First-principles data

Within r²SCAN+rVV10, rhombohedral Nb6ScCl18 in R-3, rhombohedral is found to have a m_e* (∥ ab) of 37 mₑ and an electron effective mass along [001] of 10 mₑ.
monoclinic PbSeHBr in C2/m, monoclinic was studied in r²SCAN+rVV10, where its electron m* at 4° relative to [10−1] equals 0.37 mₑ, its m_e* along b equals 0.42 mₑ and its electron m* at 19° relative to [101] equals 3.0 mₑ.
orthorhombic Ba5As2PO in Cmc2_1, orthorhombic was studied in r²SCAN+rVV10, where its electron effective mass along [001] equals 0.92 mₑ, its effective mass of electrons along the crystallographic a axis equals 7.1 mₑ and its m_e* along b equals 12 mₑ.
triclinic Ni2MgAsO6 in P1, triclinic was studied in r²SCAN+U, where its electron effective mass m_e* at 8° from c equals 2.6 mₑ and its electron effective mass at 10° from the a axis equals 10 mₑ.
Within DFT (r2SCAN), rhombohedral ZrAc3Rb3O8 in R-3m, rhombohedral is found to have a m_e* (∥ ab) of 0.57 mₑ and an electron effective mass along [001] of 0.61 mₑ.
Within r²SCAN+U, monoclinic URb2IBr5 in Cm, monoclinic is found to have a m_e* along b of 6.5 mₑ, an electron m* at 15° relative to [10−1] of 10 mₑ and an electron m* at 21° relative to [101] of 17 mₑ.
Within r²SCAN+rVV10, trigonal TlRbSe in P3m1, trigonal is found to have a m_e* (∥ ab) of 0.35 mₑ and an electron effective mass along [001] of 0.45 mₑ.
Within DFT (r2SCAN), Sr4BiO(PO4)3 in P21/m is found to have an electron m* at 7° relative to [10−1] of 1.8 mₑ, a m_e* along b of 2.4 mₑ and an electron m* at 5° relative to [101] of 13 mₑ.
Within r²SCAN+U+rVV10, monoclinic SnInMnCl5 in C2/c, monoclinic is found to have a m_e* along b of 0.79 mₑ, an electron m* at 6° relative to [101] of 1.0 mₑ and an electron m* at 11° relative to [10−1] of 2.1 mₑ.
Within r²SCAN+rVV10, triclinic C7H3O2N2Cl in P-1, triclinic is found to have an electron m* at 4° relative to [011] of 7.5 mₑ and an electron m* at 13° relative to [11−1] of 21 mₑ.
Within r²SCAN+rVV10, Na6MnSe4 in P63mc is found to have a m_e* (∥ ab) of 0.29 mₑ and an electron effective mass along [001] of 0.29 mₑ.
Cs2KErF6 in I4/m was studied in DFT (r2SCAN), where its m_e* (∥ ab) equals 0.47 mₑ and its electron effective mass along [001] equals 0.50 mₑ.
tetragonal AgLaTe2 in P-42_1m, tetragonal was studied in r²SCAN+rVV10, where its m_e* (∥ ab) equals 0.40 mₑ and its electron effective mass along [001] equals 0.33 mₑ.
Within r²SCAN+rVV10, K2P3 in Fmmm is found to have an electron effective mass along [001] of 0.31 mₑ, an effective mass of electrons along the crystallographic a axis of 1.2 mₑ and a m_e* along b of 1.4 mₑ.
Within r²SCAN+rVV10, triclinic Cs2SiOS2 in P-1, triclinic is found to have an electron m* at 13° relative to [1−1−1] of 0.38 mₑ, an electron effective mass at 11° from the a axis of 0.48 mₑ and an electron m* at 19° relative to [11−1] of 0.51 mₑ.
Within DFT (r2SCAN), LiPoO2Br in P21/m is found to have a m_e* along b of 0.46 mₑ, an electron effective mass at 16° from the a axis of 2.4 mₑ and an effective electron mass at 16° to the ab-plane normal of 5.2 mₑ.
triclinic Hf2CrNaF11 in P-1, triclinic was studied in r²SCAN+U, where its electron effective mass at 4° from the a axis equals 21 mₑ.
hexagonal BiSF in P6_3/mmc, hexagonal was studied in DFT (r2SCAN), where its m_e* (∥ ab) equals 0.23 mₑ and its electron effective mass along [001] equals 7.5 mₑ.
orthorhombic TbCuSO7H3 in Pnma, orthorhombic was studied in DFT (r2SCAN), where its m_e* along b equals 9.9 mₑ and its electron effective mass along [001] equals 34 mₑ.
Within r²SCAN+rVV10, TmOI in P4/nmm is found to have a m_e* (∥ ab) of 2.0 mₑ and an electron effective mass along [001] of 2.0 mₑ.
Within DFT (r2SCAN), rhombohedral ZnBa2SbO6 in R-3m, rhombohedral is found to have a m_e* (∥ ab) of 5.2 mₑ and an electron effective mass along [001] of 24 mₑ.
Within DFT (r2SCAN), rhombohedral BiLi6P in R-3m, rhombohedral is found to have a m_e* (∥ ab) of 0.40 mₑ and an electron effective mass along [001] of 0.35 mₑ.
Within r²SCAN+U, Cu2NiSiO5 in C2/m is found to have an electron effective mass at 10° from the a axis of 10 mₑ, an effective electron mass at 10° to the ab-plane normal of 13 mₑ and a m_e* along b of 35 mₑ.
Within r²SCAN+rVV10, orthorhombic CuLaBaTe2Se in Cmcm, orthorhombic is found to have an effective mass of electrons along the crystallographic a axis of 0.35 mₑ, a m_e* along b of 0.64 mₑ and an electron effective mass along [001] of 0.86 mₑ.
Within r²SCAN+rVV10, UZr2S6 in P-31m is found to have a m_e* (∥ ab) of 6.3 mₑ and an electron effective mass along [001] of 34 mₑ.
Within r²SCAN+rVV10, C2H8AgClN2O4 in P21/c is found to have an electron effective mass along [001] of 0.80 mₑ, a m_e* along b of 2.0 mₑ and an electron effective mass perpendicular to the bc plane of 5.8 mₑ.
monoclinic NdLa2K3Te6 in C2/m, monoclinic was studied in r²SCAN+rVV10, where its m_e* along b equals 0.50 mₑ, its effective mass of electrons along the crystallographic a axis equals 0.50 mₑ and its effective electron mass along c* equals 0.68 mₑ.
orthorhombic V3ZnO7 in Pnma, orthorhombic was studied in r²SCAN+U, where its m_e* along b equals 4.1 mₑ, its electron effective mass along [001] equals 4.3 mₑ and its effective mass of electrons along the crystallographic a axis equals 13 mₑ.
MnInF3 in Ama2 was studied in r²SCAN+U, where its electron effective mass along [001] equals 0.45 mₑ, its effective mass of electrons along the crystallographic a axis equals 0.68 mₑ and its m_e* along b equals 0.75 mₑ.
Sr2GeTe4 in P21/m was studied in r²SCAN+rVV10, where its electron effective mass along [001] equals 0.23 mₑ, its m_e* along b equals 0.55 mₑ and its electron effective mass perpendicular to the bc plane equals 1.7 mₑ.
trigonal SiAs4Te7 in P-3m1, trigonal was studied in r²SCAN+rVV10, where its m_e* (∥ ab) equals 0.091 mₑ and its electron effective mass along [001] equals 0.28 mₑ.
Within DFT (r2SCAN), Fe3Se4S2 in Pm is found to have an effective electron mass at 10° to the ab-plane normal of 1.2 mₑ, a m_e* along b of 2.8 mₑ and an electron effective mass at 10° from the a axis of 7.2 mₑ.